Calculated properties

Compound  Space group  System  Functional  Remark  Result
Si(111) with one H bonded to every outermost Si atom  -  etch step (*Si)3SiH + HCl(g) → (*Si)2SiHCl + *SiH (HCl breaking the Si-Si back bond), periodic surface cell, 1.15 nm² in area  RPBE//r²SCAN+rVV10  r2SCAN+rVV10 missed its lab check on barriers  E_a from the adsorbed state 1.99 eV; transition-state energy relative to the separated reactants 2.03 eV; reverse activation barrier, E_a,rev 1.49 eV; overall barrier (largest rise from any state to a later one) 2.03 eV
tetragonal (P42/nmc) Hf0.5Zr0.5O2 with Si on 6.25% of the cation sites  -  clamped to the polar phase's (111) plane at 0% biaxial strain, in its own lowest orientation, one quasi-random Hf15Zr15Si2O64 cell  LDA  the same calculation in r2SCAN+rVV10 missed its lab check; the tetragonal cell is distorted, and is tetragonal only on average  tr(ε^S)/3 (static, relative) 32.4; static ε_zz at fixed strain, z along the film normal and the fourfold axis at about 55° to z 33.4; smallest eigenvalue of the static ε_r tensor at zero strain change 19.3; ε_2^S (static, ε_1^S ≤ ε_2^S ≤ ε_3^S, principal values) 37.1; maximum principal static dielectric constant, strain-clamped 40.8
InGaZnO4 quenched into the amorphous state at 3 K ps⁻¹  -  Ga atom (bonded to 4 O; 3.93 Å from the defect) at interstitial H (charge -1; as a hydroxyl; nearest metals Zn at 2.3 Å, Ga at 2.3 Å, In at 2.5 Å, Ga at 2.8 Å and In at 2.8 Å)  r2SCAN  such values missed their lab check; a learned potential made the glass; it may ionize in a larger cell; metals trap two of the electrons, and in HSE06 such forms are almost never as stable as charge +1  NQCC C_Q for Ga-71 -12.1 MHz; asymmetry parameter η of the electric field gradient tensor 0.39
bare TiN(100) slab  -  reaction MoOF4 → MoOF3* + F* at a full inhibitor layer of aniline (bound by aniline → C6H6N* + ½ H2; 4.5 per nm²), 1.78 nm² surface unit cell, gas-phase pressure of 10 Pa  transition-state theory on r²SCAN+rVV10  not checked against measurements; from a constrained structure, not a true saddle; other bonds change too; the inhibitors move aside, over an unknown barrier; the top may be a constrained point on the way into the layer; with estimated vibrations  log10 of the back-reaction rate constant in s⁻¹ at 400 °C -14.6
gallium(III) phosphide  -  O_P, lowest formation energy configuration for each q  r2SCAN  not checked against measurements  lowest eigenvalue of the elastic dipole tensor in charge state -1, with the Fermi level at the VBM (positive for lattice expansion) -15.2 eV; elastic dipole P_mid (intermediate eigenvalue, positive for outward expansion of the crystal), charge -1, E_F = VBM -10.9 eV; maximum eigenvalue of the elastic dipole tensor P_ij for q = -1 and E_F = E_VBM (positive = expansive) 0.5 eV
β-gallium(III) oxide  -  H_O, 1×10²⁰ cm⁻³ defects in charge state +1 on the threefold O site adjoining two tetrahedrally coordinated Ga, excluding scattering by free carriers  HSE06 (partly with r²SCAN force constants) + T-matrix and Boltzmann transport  the same calculation in r2SCAN missed its lab check on dopants that give free carriers; the longest shear waves are probably too slow  average defect scattering rate of 1 THz phonons from mass contrast alone 0.0033 ns⁻¹
Ruddlesden-Popper Sr4Ti3O10  -  (001) film at -3% biaxial strain, space group Cmce, the ideal Ruddlesden-Popper cell's axes a ≤ b  LDA  the same calculation in r2SCAN+rVV10 missed its lab check; the Ruddlesden-Popper cell can't hold tilts that may lower it; r2SCAN+rVV10 missed a lab check of how strain shifts anatase's soft mode  frequency of the soft mode polarized along a 215 1/cm; frequency of the soft mode polarized along b 215 1/cm; polar soft-mode frequency ω_SM along c 123 1/cm; proportion of the ionic dielectric response along a arising from the soft phonon 0.13; soft-mode fraction of the ionic dielectric constant along b 0.13; c-axis soft-mode contribution normalized to the c-axis ionic dielectric constant 0.14
C15 ZrMo2  Fd-3m, No. 227  -  LAK  not checked against measurements  ρ₀λ figure of merit in the constant-mean-free-path approximation 12.3 ×10⁻¹⁶ Ω m²
m-hafnia  -  Mo_Hf, μ_tot(q = +2) = 0 μB, μ_tot(q = +1) = 1 μB  HISS  such values missed their lab check  E_em^vert (e⁻ capture, initial q = +2) 3.38 eV; vertical photoionization energy for electron emission from charge state +1 5.43 eV
non-crystalline Al2O3 with 7.2 surface OH groups per square nanometer  -  bis(tert-butylimido)bis(dimethylamido)molybdenum adsorbed on a full inhibitor layer of (dimethylamino)trimethylsilane (bound by SiMe3(NMe2) + H* → SiC3H9* + C2H7N; 2.7 per nm²), less one molecule per cell,, 1.11 nm² of surface per supercell  transition-state theory on optB88-vdW//r²SCAN+rVV10  not checked against measurements; crowded by its periodic images; one patch of a glass that a learned potential made; the slab has a lower form; with estimated vibrations  Arrhenius activation energy for molecular desorption (250 °C) 1.39 eV; log10 of the molecular desorption rate constant in s⁻¹ at 150 °C 3.1; log10 of the molecular desorption rate constant in s⁻¹ at 250 °C 6.3; log10 of the molecular desorption rate constant in s⁻¹ at 350 °C 8.4
one P atom on free-standing monolayer h-BN with a single B vacancy  -  at the transition state for passing through  r²SCAN+rVV10  -  maximum guest harmonic frequency in the rigid-sheet approximation 697 1/cm; harmonic frequency of the adsorbate's 2nd highest mode (frozen substrate) 697 1/cm; harmonic wavenumber of the guest with the sheet held still (3rd highest mode, negative if imaginary) -499 cm-1
bare Ir(111) surface  -  C atom (bonded to 3 H and N; one of 8 alike) of intact adsorbed Hf(NMe2)4, θ = 0.98 nm⁻²  PBEsol ΔSCF on r²SCAN+rVV10 geometries  not checked against measurements  C 1s core-level shift (CLS) referenced to C with 3 H and one N as neighbors in the free Hf(NMe2)4 molecule, with the adsorbate-free substrate's work function added -0.59 eV
sinoite (disilicon dinitride oxide)  -  Al_Si-H_i associate, charge +1, spin 1/2, about C1 symmetry, nucleus: N with 2 Si at 1.77 Å and 1 Al at 1.88 Å, with the most spin  r²SCAN on HSE06 geometries  -  C_Q(¹⁴N) 3.18 MHz; atomic spin population (Voronoi partitioning) 0.590 electrons
gas-phase dissociative electron attachment e⁻ + Mg(NH2)(NEt2) → Mg(NH2) + NEt2⁻  -  -  B2GP-PLYP-D3(BJ)//ωB97X-D3(BJ)  not checked against measurements  E_th (thermochemical, 0 K) 2.37 eV
pristine Ru(0001)  -  reaction HfCp(NMe2)3 → Hf(C5H5)(NMe2)2* + NMe2* (HfCp(NMe2)3 = (cyclopentadienyl)tris(dimethylamido)hafnium) at a full inhibitor layer of bis(dimethylamino)dimethylsilane (bound by SiMe2(NMe2)2 → SiC6H17N2* + ½ H2; 1.9 per nm²), 1.57 nm² of surface per supercell  rev-vdW-DF2//r²SCAN+rVV10  not checked against measurements; a product has no bond to the surface, and might desorb; the inhibitors move aside, over an unknown barrier  energy change of reaction from isolated reactants to adsorbed products 1.01 eV
gaseous TiF4(AsH3)⁻  -  doublet, anion of: (arsine)tetrafluorotitanium  ωB97X-D3(BJ)  -  min. Ti-F distance (centre to ligand) 1.863 angstrom; longest Ti–F distance from the central atom to a ligand 1.873 angstrom; interatomic distance d(Ti-As) 3.853 angstrom; smallest ∠(As–Ti–F) 50 deg; maximum As–Ti–F valence angle 174 deg; narrowest F–Ti–F angle 102 deg
the gas-phase reaction MoO2Br2 + Si(OH)(NH2)3 → MoO2(OSi(NH2)3)Br + HBr  -  second reactant: a molecular model of a silanol on nitride; surface modeled: silicon nitride  transition-state theory with Eckart tunneling on PW6B95-D3(BJ)//ωB97X-D3(BJ)  not checked against measurements; another of the model's groups binds in the highest saddle, which may lie too low  base-10 logarithm of the limiting high-pressure rate constant k_∞ in cm³ molecule⁻¹ s⁻¹ at 100 °C -16.5; base-10 logarithm of the limiting high-pressure rate constant k_∞ in cm³ molecule⁻¹ s⁻¹ at 200 °C -16.6; base-10 logarithm of the limiting high-pressure rate constant k_∞ in cm³ molecule⁻¹ s⁻¹ at 300 °C -16.7; base-10 logarithm of the limiting high-pressure rate constant k_∞ in cm³ molecule⁻¹ s⁻¹ at 400 °C -16.7
α-cristobalite SiO2(101) with 4.9 single silanols per nm²  -  band of the O-H stretch of hydrogen-bonded OH bonded to Si (the higher in wavenumber of 2 such; one mode per cell) at the reacting site before the step O-Hf(C5H5)(NMe2)2* → O-HfH(C5H5)(NMe2)* + MeN=CH2 (earlier: HfCp(NMe2)3 binds at O-H and loses NMe2 as HNMe2), 1.6 nm² cell  r²SCAN+rVV10  -  average length of the bonds undergoing the stretching vibration 0.976 angstrom; Cartesian interatomic force constant along the bond 43.5 eV/Å²; length of the H···O hydrogen bond 2.04 angstrom
homogeneous gas-phase silylation step RhCl3 + Si2H6 → Rh(SiH3)Cl2 + SiH3Cl  -  -  ωB97X-D3(BJ)  -  Rh–Si internuclear separation for the new bond in the first-listed product 2.35 angstrom; Mayer bond order (MBO) of the newly formed Rh–Si bond in the first product 0.92; Hirshfeld partial charge on the Rh atom of the first product 0.36 e; length of the newly formed Si–Cl bond in the second product 2.05 angstrom; Mayer bond order of the new Si-Cl bond in the second product 1.13; Hirshfeld (stockholder) charge on the second product's Si atom 0.34 e
amorphous Si3N4 with 4.3 NH2 and 4.3 NH per nm²  -  surface N atom (bonded to H, N and Si; donating an H bond to N; 1.6 Å below the adsorbate-free surface's top heavy atom) beside reacted F2 (split into 2 × F (on Si)), coverage 0.86 per nm²  HSE06 ΔSCF on r²SCAN+rVV10 geometries  its lab check passed, but had no case like this; one small patch, and a learned potential made the glass; the surface is metastable, as it has a lower form; other products may be lower  N 1s binding energy (referenced to the vacuum level of the adsorbate-free surface, calibrated to one measured line) 402.32 eV; ΔBE(N 1s) vs. the substrate peak 1.25 eV
surface reaction SiF2CH3_ads → CH3_ads + SiF2_ads on C54 TiSi2(111), Si termination  -  -  r²SCAN+rVV10//rev-vdW-DF2  the same calculation in rev-vdW-DF2 missed its lab check  forward activation barrier from the adsorbed reactant 0.75 eV
clean silicon (001) 2×1 surface under an equibiaxial in-plane strain of +3.0%  -  reaction As (adatom) + Si (top layer) → As (top layer) + Si (adatom) (an adatom's exchange into the top layer), slab model with a 2.51 nm² lateral cell  HSE06-D3(BJ)//r²SCAN+rVV10  not checked against measurements; a bare dimer is flat rather than buckled in some state; a structure isn't fully relaxed; its electronic state is in doubt; on this stretched face a flat dimer may be lower  ΔE_rxn -0.29 eV
B2H6 on an otherwise clean W(110) surface  -  0.88 intact molecules per nm²  rev-vdW-DF2  the same calculation in r2SCAN+rVV10 missed its lab check; partly dissociated, with a bond stretched by over 18%; at best metastable, as a reacted form is lower in r2SCAN+rVV10  adsorption energy E_ads (negative = exothermic) -1.29 eV
gas-phase ligand-exchange reaction RhH(CO)4 + AlCl3 → RhCl(CO)4 + AlHCl2  -  -  collision-limit rate theory on PBE0-D3(BJ)//ωB97X-D3(BJ)  not checked against measurements; no saddle was found, and the real rate may be far lower  base-10 logarithm of an upper limit to the limiting high-pressure rate constant k_∞ in cm³ molecule⁻¹ s⁻¹ at 100 °C -29.2; base-10 logarithm of an upper limit to the limiting high-pressure rate constant k_∞ in cm³ molecule⁻¹ s⁻¹ at 200 °C -24.9; base-10 logarithm of an upper limit to the limiting high-pressure rate constant k_∞ in cm³ molecule⁻¹ s⁻¹ at 300 °C -22.1; base-10 logarithm of an upper limit to the limiting high-pressure rate constant k_∞ in cm³ molecule⁻¹ s⁻¹ at 400 °C -20.1
pristine Mo(110)  -  reaction Hf(NMe2)4 → C8H23HfN4* + H* (by C-H scission; Hf(NMe2)4 = tetrakis(dimethylamido)hafnium) at a full inhibitor layer of aniline (bound by aniline → C6H6N* + ½ H2; 2.6 per nm²), 1.54 nm² of surface per supercell  optB88-vdW//r²SCAN+rVV10  not checked against measurements  transition-state energy relative to the separated reactants 0.66 eV; activation barrier relative to the adsorbed state 1.69 eV; shift of the transition-state energy by the inhibitor, inhibited less uninhibited surface, each at its best site 3.43 eV
free pair of neutral osmium and gold atoms  -  lowest-energy electronic state found  scalar-relativistic r²SCAN  -  energy of the next electron configuration found above the lowest at 1.1 Å separation 0.89 eV; energy of the next electron configuration found above the lowest at 1.2 Å separation 0.28 eV; energy of the next electron configuration found above the lowest at 1.3 Å separation 0.16 eV; energy of the next electron configuration found above the lowest at 1.4 Å separation 0.16 eV; energy of the next electron configuration found above the lowest at 1.5 Å separation 0.08 eV; energy of the next electron configuration found above the lowest at 1.6 Å separation 0.28 eV
ruthenium at the coincidence interface joining Cu(111) to bcc Ta(110)  -  Γ = 1/0.78 atoms/nm², 14:10 interface supercell, twisted by 10.2°, Ta lattice strained 3.1% and -2.7%  RPBE  the same calculation in r2SCAN missed its lab check; an idealized interface, with no sites tried inside the Ta; the conductor would break within itself first  change in ideal work of separation per segregant atom, Rice-Wang thermodynamic model, segregant on the Cu fracture surface (negative if embrittling) 1.30 eV
freestanding (100)-oriented film of TiO2 in the α-PbO2 structure (Pbcn, 4 cation layers thick)  -  indices in the a, b, c = 4.5, 5.5, 4.9 Å setting, adsorbate-free  r²SCAN+rVV10  not checked against measurements  effective coordination number (ECN) in cation layer 1 from the surface, top and bottom averaged 4.5; effective coordination number (ECN) in cation layer 2 from the surface, top and bottom averaged 5.8
C DB backed by three Si atoms near the interface of SiO2 with the polar faces of 4H-SiC, interface model 3  -  depth 1.0 Å in the 4H-SiC, SiO2 on C-face (000-1), interface 2  HISS  one site in one model; one charge is only metastable; the same calculation in HSE06 failed its lab check  defect level (+1/0) above E_V of 4H-SiC -0.08 eV
cubic LiRuGa2  Fm-3m, No. 225  -  PBEsol  not checked against measurements  ρ₀λ figure of merit in the constant-mean-free-path approximation 8.62 ×10⁻¹⁶ Ω m²
isolated slab with 12 metal-atom layers built from bulk ferroelectric Pca21 Hf0.5Zr0.5O2 in the (101) orientation  -  polarized along c, alternating planes of hafnium and zirconium, F⁻ attached to the positive face and fluorine substituted for oxygen on the negative face, 1 of each per 37 Å²  r²SCAN+rVV10  not checked against measurements  relative change in interlayer spacing from the bulk value for cation layers 7 and 8 (layer 1 at the positive face of the polarisation) -0.3 %; relative change in interlayer spacing from the bulk value for cation layers 8 and 9 (layer 1 at the positive face of the polarisation) 0.6 %; relative change in interlayer spacing from the bulk value for cation layers 9 and 10 (layer 1 at the positive face of the polarisation) -1.7 %; relative change in interlayer spacing from the bulk value for cation layers 10 and 11 (layer 1 at the positive face of the polarisation) 5.3 %; relative change in interlayer spacing from the bulk value for cation layers 11 and 12 (layer 1 at the positive face of the polarisation) -9.2 %
amorphous In-Ga-Zn oxide (In:Ga:Zn = 1:4:1)  -  O atom (neighbours Ga at 1.87 Å (which has 4 O), Ga at 1.91 Å (4 O), Ga at 1.95 Å (4 O); 2.6 Å from the defect) at an O vacancy (charge +1; the missing O was bonded to 3 Ga; nearest metals Ga at 1.7 Å, Ga at 2.0 Å, Ga at 2.1 Å, Ga at 2.8 Å and Ga at 3.4 Å)  HSE06 on r²SCAN geometries  a learned potential made the glass; this form is never the stable one in HSE06  site-projected s spin magnetisation (PAW sphere) 0.005 electrons; p contribution to the atom's net spin in its projector augmented-wave (PAW) sphere 0.036 electrons